Simulation summary

Calculations on Cu2Au4Zn3 [C2/m, No. 12] with DFT (r2SCAN) yield an Au–Zn nearest-neighbor distance of 2.64 Å and a Cu–Au nearest-neighbor distance of 2.66 Å.

With DFT (r2SCAN), we obtain for Rh5PtAl6 [Cmmm, No. 65] a Rh–Al nearest-neighbor distance of 2.56 Å and a Pt–Al nearest-neighbor distance of 2.62 Å.

Calculations on C13H16O2 [C2, No. 5] with r2SCAN+rVV10 yield a H–O nearest-neighbor distance of 0.98 Å, a C–H nearest-neighbor distance of 1.08 Å, a C–O nearest-neighbor distance of 1.22 Å and a C–C nearest-neighbor distance of 1.39 Å.

With r2SCAN+rVV10, we obtain for K2TeI6 [P21/c, No. 14] a Te–I nearest-neighbor distance of 2.95 Å and a K–I nearest-neighbor distance of 3.52 Å.

Calculations on Ca3Mn2O8 [R-3m, No. 166] with r2SCAN+U yield a Mn–O nearest-neighbor distance of 1.66 Å and a Ca–O nearest-neighbor distance of 2.23 Å.

Calculations on V2Rh9Zn [P4/mmm, No. 123] with DFT (r2SCAN) yield a V–Rh nearest-neighbor distance of 2.58 Å, a Rh–Rh nearest-neighbor distance of 2.65 Å and a Rh–Zn nearest-neighbor distance of 2.67 Å.

Calculations on Pd2PtBi4 [R-3m, No. 166] with DFT (r2SCAN) yield a Pd–Pt nearest-neighbor distance of 2.79 Å, a Pd–Bi nearest-neighbor distance of 2.80 Å and a Pt–Bi nearest-neighbor distance of 2.90 Å.

Calculations on Fe2Ni5 [C2/c, No. 15] with DFT (r2SCAN) yield a Fe–Ni nearest-neighbor distance of 2.44 Å and a Ni–Ni nearest-neighbor distance of 2.47 Å.

With DFT (r2SCAN), we obtain for BaCu2In [R-3m, No. 166] a Cu–In nearest-neighbor distance of 2.63 Å and a Ba–Cu nearest-neighbor distance of 3.18 Å.

Calculations on Sc2InPuO8 [Cmmm, No. 65] with DFT (r2SCAN) yield a Pu–O nearest-neighbor distance of 1.97 Å, a Sc–O nearest-neighbor distance of 2.02 Å and an In–O nearest-neighbor distance of 2.06 Å.

With DFT (r2SCAN), we obtain for Mg2Pt2Zn3 [C2/m, No. 12] a Pt–Zn nearest-neighbor distance of 2.53 Å and a Mg–Pt nearest-neighbor distance of 2.73 Å.

Calculations on Ni2Ru2Rh [C2/m, No. 12] with DFT (r2SCAN) yield a Ni–Ni nearest-neighbor distance of 2.53 Å, a Ni–Ru nearest-neighbor distance of 2.54 Å, a Ru–Ru nearest-neighbor distance of 2.54 Å and a Ni–Rh nearest-neighbor distance of 2.57 Å.

With r2SCAN+rVV10, we obtain for RbCe2Se6 [Immm, No. 71] a Se–Se nearest-neighbor distance of 2.36 Å, a Ce–Se nearest-neighbor distance of 2.92 Å and a Rb–Se nearest-neighbor distance of 3.52 Å.

With DFT (r2SCAN), we obtain for Sr2Pt2In [Immm, No. 71] a Pt–In nearest-neighbor distance of 2.75 Å and a Sr–Pt nearest-neighbor distance of 3.24 Å.

With DFT (r2SCAN), we obtain for Sr2Ca3Au2 [C2/m, No. 12] a Ca–Au nearest-neighbor distance of 3.03 Å and a Sr–Au nearest-neighbor distance of 3.24 Å.

With DFT (r2SCAN), we obtain for Ca2Ag3RuO6 [C2/m] a Ru–O nearest-neighbor distance of 1.97 Å, an Ag–O nearest-neighbor distance of 2.06 Å and a Ca–O nearest-neighbor distance of 2.32 Å.

Calculations on Rb5Np2O8(O2)2 [C2/m, No. 12] with DFT (r2SCAN) yield an O–O nearest-neighbor distance of 1.40 Å, a Np–O nearest-neighbor distance of 1.90 Å and a Rb–O nearest-neighbor distance of 2.82 Å.

Calculations on Sr3Pd2Ga4 [C2/m, No. 12] with DFT (r2SCAN) yield a Pd–Ga nearest-neighbor distance of 2.51 Å, a Ga–Ga nearest-neighbor distance of 2.53 Å, a Sr–Pd nearest-neighbor distance of 3.33 Å and a Sr–Ga nearest-neighbor distance of 3.34 Å.

Calculations on Sc4FeSb [C2/c, No. 15] with DFT (r2SCAN) yield a Sc–Fe nearest-neighbor distance of 2.66 Å and a Sc–Sb nearest-neighbor distance of 3.02 Å.

With r2SCAN+rVV10, we obtain for Ce3Pt3Bi4 [I-43d, No. 220] a Pt–Bi nearest-neighbor distance of 2.82 Å and a Ce–Pt nearest-neighbor distance of 3.07 Å.

With DFT (r2SCAN), we obtain for LaSiAs3 [Pbca] a Si–As nearest-neighbor distance of 2.30 Å, an As–As nearest-neighbor distance of 2.97 Å and a La–As nearest-neighbor distance of 3.10 Å.

With DFT (r2SCAN), we obtain for Co3Ga16 [Ccce, No. 68] a Co–Ga nearest-neighbor distance of 2.32 Å and a Ga–Ga nearest-neighbor distance of 2.57 Å.

With r2SCAN+rVV10, we obtain for Sn5S2Br6 [C2/m, No. 12] a Sn–S nearest-neighbor distance of 2.63 Å and a Sn–Br nearest-neighbor distance of 2.95 Å.

With DFT (r2SCAN), we obtain for Mg4TaPt5 [P4/mmm, No. 123] a Mg–Pt nearest-neighbor distance of 2.72 Å and a Ta–Pt nearest-neighbor distance of 2.80 Å.

With DFT (r2SCAN), we obtain for CeCo5P3 [Pnma, No. 62] a Co–P nearest-neighbor distance of 2.12 Å and a Ce–P nearest-neighbor distance of 2.84 Å.

With r2SCAN+U, we obtain for Sr3Fe2ScO9 [P-3m1, No. 164] a Fe–O nearest-neighbor distance of 1.86 Å, a Sc–O nearest-neighbor distance of 2.05 Å and a Sr–O nearest-neighbor distance of 2.72 Å.

Calculations on Sr6Pt2Ag [P-31m] with DFT (r2SCAN) yield a Sr–Pt nearest-neighbor distance of 3.00 Å and a Sr–Ag nearest-neighbor distance of 3.24 Å.

Calculations on VMn4Co10Ge5 [R-3m, No. 166] with DFT (r2SCAN) yield a V–Co nearest-neighbor distance of 2.42 Å, a Co–Ge nearest-neighbor distance of 2.43 Å and a Mn–Co nearest-neighbor distance of 2.45 Å.

Calculations on Ba4CaCu2Cr4F28 [C2] with r2SCAN+U yield a Cr–F nearest-neighbor distance of 1.76 Å, a Cu–F nearest-neighbor distance of 1.83 Å, a Ca–F nearest-neighbor distance of 2.29 Å and a Ba–F nearest-neighbor distance of 2.58 Å.

Calculations on HgIF [P21/m, No. 11] with r2SCAN+rVV10 yield a Hg–F nearest-neighbor distance of 2.24 Å and a Hg–I nearest-neighbor distance of 2.81 Å.

Calculations on Pd6Ag2Au [Fmmm, No. 69] with DFT (r2SCAN) yield a Pd–Pd nearest-neighbor distance of 2.77 Å, an Ag–Ag nearest-neighbor distance of 2.78 Å and an Ag–Au nearest-neighbor distance of 2.80 Å.

With DFT (r2SCAN), we obtain for K3BiZn2O6 [C2/m] a Bi–O nearest-neighbor distance of 2.13 Å, a Zn–O nearest-neighbor distance of 2.16 Å and a K–O nearest-neighbor distance of 2.67 Å.